Calculated properties

When a (010)-oriented surface of Rb2NaMnO4 (P2_1/m, No. 11) (film 5.9 angstroms in thickness) is calculated with HSE06, the electron affinity is 1.2 eV.
We ran HSEsol on a (11-20)-oriented surface of FrNbF6 (R-3, No. 148) (film 4.1 angstroms in thickness) and found that its electron affinity is 3.3 eV.
When a (100)-oriented surface of Ba2ThS6 (P4_2/nmc, No. 137) (film 10.9 angstroms in thickness) is calculated with HISS, the electron affinity is 2.6 eV.
We ran r2SCAN+D3(BJ) on the (11-20) surface of NaGaSi (P63/mmc) (4.1 Å film) and found that its electron affinity is 2.6 eV.
When a (010)-oriented surface of SrSnS2 (P2_1/m, No. 11) (film 8.3 angstroms in thickness) is calculated with PBEsol+D3(BJ), the electron affinity is 3.0 eV.
We ran LDA on a (100)-oriented surface of Ag2SiSe3 (Cmc2_1, No. 36) (film 6.0 angstroms in thickness) and found that its electron affinity is 4.3 eV.
We ran HSE06 on a (10-10)-oriented surface of K2Mg2Si2O7 (P-31m, No. 162) (film 8.8 angstroms in thickness) and found that its electron affinity is 0.6 eV.
When a (100)-oriented surface of Li2BaAs2 (I4/mmm, No. 139) (film 13.5 angstroms in thickness) is calculated with r2SCAN, the electron affinity is 2.3 eV.
When a (001)-oriented surface of scheelite-type SrCrO4 (film 9.2 angstroms in thickness) is calculated with r2SCAN, the electron affinity is 4.6 eV.
We ran LDA on a (100)-oriented surface of RbCl3 (P-1, No. 2) (film 11.0 angstroms in thickness) and found that its electron affinity is 4.8 eV.
We ran r2SCAN on a (11-20)-oriented surface of NaPdO6I (P312, No. 149) (film 10.3 angstroms in thickness) and found that its electron affinity is 6.4 eV.
When a (001)-oriented surface of TlMnCl3 (Pnma, No. 62) (film 7.2 angstroms in thickness) is calculated with HSE06, the electron affinity is 2.6 eV.
We ran r2SCAN on a (100)-oriented surface of Cd2ZnS3 (Pmn2_1, No. 31) (film 8.0 angstroms in thickness) and found that its electron affinity is 4.0 eV.
When a nanosheet of Bi2Sb2Se3Te3 is calculated with HSE06, the electron affinity is 4.8 eV.
We ran r2SCAN+D3(BJ) on a nanosheet of Hf3Zr2SSe9 (Cm, No. 8) (thickness of 2 layers) and found that its electron affinity is 5.1 eV.
When a (100)-oriented surface of Cs2PbCl2Br2 (I4/mmm, No. 139) (film 8.4 angstroms in thickness) is calculated with LDA, the electron affinity is 2.8 eV.
We ran HLE16 on a nanosheet of USbAsO6 (Cm, No. 8) (thickness of 2 layers) (remark: doubtful) and found that its electron affinity is 6.6 eV.
We ran r2SCAN on a (001) thin film of CuBiO3 (film thickness ~13 Å, plane indexed on the ordered lattice) and found that its electron affinity is 4.9 eV.
We ran mBEEF on a (100)-oriented surface of Bi2Se3 (P2_1/m, No. 11) (film 21.7 angstroms in thickness) and found that its electron affinity is 4.6 eV.
We ran HSE06 on a (110)-oriented surface of Ca2Hf3O8 (C2/m, No. 12) (film 5.5 angstroms in thickness) and found that its electron affinity is 2.0 eV.
When a (11-20)-oriented surface of RbLiSnF6 (P312, No. 149) (film 8.1 angstroms in thickness) is calculated with SOGGA, the electron affinity is 4.3 eV.
When a (010)-oriented surface of MgCdSeTe (Cc, No. 9) (film 13.2 angstroms in thickness) is calculated with PBEsol, the electron affinity is 4.0 eV.
When a (11-20)-oriented surface of InSbTe2 (R3m, No. 160) (film 4.3 angstroms in thickness) is calculated with WC, the electron affinity is 3.6 eV.
When the (010) surface of Ag2Au2AsF (Fdd2) (7.1 Å film) is calculated with PBEsol, the electron affinity is 5.3 eV.